DFT (LDA) gives alpha-CsCl (Pm-3m) a ne − no of 0.000. When ZnSe (zincblende, F-43m) at ambient pressure is measured, the hole mass is 0.6 m_e. DFT-PBEsol gives wurtzite ZnSe (under 0.5 GPa pressure) a hole effective mass mh* harmonically averaged over directions of 0.260 mₑ.